{"compound": "the reaction HfHNF* → HfHF* + N* on Hf/N-terminated HfN(100)", "method": "harmonic transition-state theory on r2SCAN+rVV10//rev-vdW-DF2", "remark": "the same calculation in rev-vdW-DF2 missed its lab check on barriers", "base-10 logarithm of the forward reaction rate constant in s⁻¹ at 200 °C": -20.9, "base-10 logarithm of the forward reaction rate constant in s⁻¹ at 300 °C": -15.0, "base-10 logarithm of the forward reaction rate constant in s⁻¹ at 400 °C": -10.8, "log10 of the backward rate constant in site⁻¹ s⁻¹ at 300 °C and unit coverages": 6.6}
{"compound": "Al₀.₆₇Sc₀.₃₃N in the sodium chloride structure with Ti occupying 8.33% of the cation positions and C occupying 8.33% of the anion positions", "system": "fully relaxed Al₂₈Sc₁₆Ti₄C₄N₄₄ supercell, one special quasi-random structure", "method": "DFT-LDA", "remark": "the same calculation in r2SCAN+rVV10 missed its lab check; sensitive to the k-mesh or electronic state", "total energy relative to the wurtzite structure [meV per formula unit]": -33.4}
{"compound": "Ti_4/β-Si₃N₄(10-10), NH₂ density 4.5 nm⁻², NH density 4.5 nm⁻²", "system": "most stable structure located, not reacted with the substrate", "method": "HSE06+D3(BJ)//r2SCAN+rVV10", "remark": "the same calculation in r2SCAN+rVV10 missed its lab check; rests on an intact structure that is metastable against reacting with the surface", "mean adsorption energy per atom relative to free atoms (positive = exothermic) [eV]": 2.57, "energy cost of dividing into two surface-bound clusters with 2 and 2 atoms [eV]": 2.68}
{"compound": "non-crystalline In–Ga–Zn oxide with [In]:[Ga]:[Zn] = 2:3:1", "system": "O atom (bonded to 1 In and 2 Ga; 2.82 Å from the defect) at an O vacancy with one H 3.4 Å away (charge -1; as H on metal; the missing O was bonded to 2 In, 1 Ga and 1 Zn; the metals nearest to the vacant site are In at 1.5 Å, In at 1.8 Å, In at 2.6 Å, In at 2.8 Å and Ga at 3.4 Å)", "method": "DFT (r2SCAN)", "remark": "not checked against measurements; a learned potential made the glass; metals trap two of the electrons, and in HSE06 such forms are almost never as stable as charge +1; without the cell's charged background, about 0.2 eV higher per unit of positive charge; with the core hole its sign may differ", "initial-state contribution to the O 1s binding energy shift from the average over O atoms in the defect-free film [eV]": 0.08, "initial-state contribution to the O 1s binding energy shift, referenced to the same atom with no defect present [eV]": 0.12}
{"compound": "V at the Σ5 (210)/[001] symmetric tilt GB in body-centred cubic Mo", "system": "area per solute atom of 0.89 nm²", "method": "DFT (PBEsol)", "remark": "the same calculation in r2SCAN missed its lab check", "impurity segregation energy from substitutional solution in bulk molybdenum, energetically most favourable site (negative if bound) [eV]": 0.00}
{"compound": "intact Ga–O bond close to the SiO₂/polar-face GaN interface", "system": "0.0 Å into the GaN from interface 1, the Ga face, (0001), of GaN against SiO2, total charge 0, reaction: among the atoms of Ga-O + HF, a step that breaks Ga-O, Ga-F and O-H and forms Ga-F, Ga-O and O-H", "method": "RPBE", "remark": "one path at one site in one model; a more direct path may be much lower; may include a change elsewhere in the stack; not checked against measurements", "saddle-point energy relative to the neutral site and HF at infinite separation [eV]": -0.10}
{"compound": "tungsten mononitride (WN)", "space_group": "No. 221", "system": "bromine diffusing interstitially, resting state: Br_N + kicked-out N", "method": "RPBE + harmonic transition-state theory on rescaled r2SCAN geometries and vibrations", "remark": "not checked against measurements; the lowest interstitial has a host atom off its site, which may take a high barrier to reach; in the undisturbed crystal it would dissolve less, bind to vacancies much more strongly and perhaps move faster; the small cell strains the interstitial, raising its energy; one saddle of the network is mostly a move of host atoms, with an assumed prefactor; a lower path may have been missed; most of the impurity would be trapped at vacancies, so a measured diffusivity would be lower", "log₁₀[D(100 °C)/(m² s⁻¹)]": -70.7, "log₁₀[D(400 °C)/(m² s⁻¹)]": -42.9, "log₁₀[D(800 °C)/(m² s⁻¹)]": -30.0, "apparent activation energy of the diffusion coefficient at 400 °C [eV]": 4.62, "log10 of the diffusion pre-exponential factor D_0 (m²/s) at 400 °C": -8.3}
{"compound": "ordered Hf₀.₅Zr₀.₅O₂", "space_group": "No. 7", "system": "fluorine–lanthanum complex (F_O–La_Hf), polar orthorhombic phase, Hf and Zr in alternate (001) planes, charge -1, spin 1/2, on the O site with 1 Hf and 2 Zr at a mean 2.11 Å, about C1 symmetry, nucleus: Zr with 7 O at 2.07 to 2.21 Å, 3.31 Å from the atom with the most spin", "method": "DD-PBE0 on HSE06 geometries", "local spin population from Voronoi analysis [electrons]": 0.096}